DFT results

## Be2RuPt (space group P4/mmm, #123), at 2 GPa
LDA results
DOS near EF (about ±0.2 eV): 0.585 states/eV per atom

## cubic perovskite neodymium cobalt oxide (space group Pm-3m, #221)
TPSS results
DOS near EF (about ±0.2 eV): 1.812 states/eV per atom
degree of spin polarisation around EF: 87.03 %
maximum spin magnetic moment on a single atom: 2.815 μ_B

## TiTa2NbC4 (space group Cmmm)
GGA-PBE results
DOS near EF (about ±0.2 eV): 0.322 states/eV per atom

## Nb2O3Se (space group P3m1, #156), +3% biaxial strain in the (0001) plane
LDA results
DOS near EF (about ±0.2 eV): 0.989 states/eV per atom

## WZrSb2Cl2 (space group P-6m2, #187)
GGA-PBE results
DOS near EF (about ±0.2 eV): 0.485 states/eV per atom

## Ag2AuSn (space group Pmm2)
RPBE results
DOS near EF (about ±0.2 eV): 0.279 states/eV per atom

## ZrPtGe2 (space group Pmc21), on the lattice of ZrNiGe2
GGA-PBE results
DOS near EF (about ±0.2 eV): 0.475 states/eV per atom

## TiRu (space group Pm-3m, #221), on the lattice of ZrRu
LDA results
DOS near EF (about ±0.2 eV): 0.298 states/eV per atom

## CaAl2Ge2 (space group P-3m1, #164)
GGA-PBE results
DOS near EF (about ±0.2 eV): 0.116 states/eV per atom

## Ni4MgSi (space group P-6m2, #187)
GGA-PBE results
DOS near EF (about ±0.2 eV): 0.623 states/eV per atom

## TaIrSi2 (space group Pmn2_1, #31), +1.5% biaxial strain in the (001) plane
GGA-PBE results
DOS near EF (about ±0.2 eV): 0.426 states/eV per atom
energy relative to the unstrained structure: 5.950 meV/atom
⟨σ∥⟩ (tension positive): 4.255 GPa

## NbP (niobium monophosphide) (space group Fm-3m, #225)
GGA-PBEsol results
DOS near EF (about ±0.2 eV): 0.725 states/eV per atom
⟨vF⟩: 6.841 10⁵ m/s

## PtPdNi2Ge4 (space group Pm, #6), +2% biaxial strain in the (001) plane
TPSS results
remark: doubtful: the average over energy may be far from the value at the Fermi level itself, and can even change the other way
DOS near EF (about ±0.2 eV): 0.289 states/eV per atom

## CoBC (space group P-6m2)
r²SCAN results
DOS near EF (about ±0.2 eV): 0.443 states/eV per atom
⟨vF⟩: 2.903 10⁵ m/s
degree of spin polarisation around EF: -82.17 %
maximum spin magnetic moment on a single atom: 1.800 μ_B

## NaSn2As2 (space group R-3m, #166)
r²SCAN results
DOS near EF (about ±0.2 eV): 0.288 states/eV per atom

## Hf5C4N (space group R-3m)
r²SCAN results
DOS near EF (about ±0.2 eV): 0.136 states/eV per atom

## Ba2TiTaO6 (space group P4/mmm, #123), +1.6% uniaxial strain along [001]
revPBE results
DOS near EF (about ±0.2 eV): 0.261 states/eV per atom
energy relative to the unstrained structure: 2.277 meV/atom
longitudinal stress in uniaxial tension (+) or compression (−): 2.998 GPa

## L10 PtZn (space group P4/mmm)
GGA-PBEsol results
DOS near EF (about ±0.2 eV): 0.215 states/eV per atom
⟨vF⟩: 11.38 10⁵ m/s

## TaPbS2 (space group P6_3/mmc, #194), -2.4% biaxial strain in the (0001) plane, other dimensions held
GGA-PBEsol results
remark: doubtful
DOS near EF (about ±0.2 eV): 0.346 states/eV per atom

## ZrN (zirconium(III) nitride) (space group P6_3/mmc, #194), started as P-3m1
GGA-PBE results
DOS near EF (about ±0.2 eV): 0.271 states/eV per atom
energy relative to the rock-salt phase: 47.43 meV/atom

## fcc elemental erbium
WC results
DOS near EF (about ±0.2 eV): 15.15 states/eV per atom
degree of spin polarisation around EF: -92.62 %
maximum spin magnetic moment on a single atom: 2.298 μ_B
observed: Er (phase not stated): ordered moment 9 μB (for Er, 4.2 K, neutron diffraction)

## CrTaC2 (space group P4/mmm, #123)
revPBE results
DOS near EF (about ±0.2 eV): 0.407 states/eV per atom
⟨vF⟩: 3.783 10⁵ m/s
degree of spin polarisation around EF: 41.78 %
maximum spin magnetic moment on a single atom: 2.398 μ_B

## Ru7Co (space group P4/mmm, #123), +1.6% uniaxial strain along [001], other dimensions held
r²SCAN results
DOS near EF (about ±0.2 eV): 1.115 states/eV per atom
energy relative to the unstrained structure: 5.211 meV/atom
longitudinal stress in uniaxial tension (+) or compression (−): 7.768 GPa

## rock-salt InN (space group Fm-3m)
GGA-PBE results
DOS near EF (about ±0.2 eV): 0.017 states/eV per atom
energy difference ΔE with respect to the wurtzite phase: 218.4 meV/atom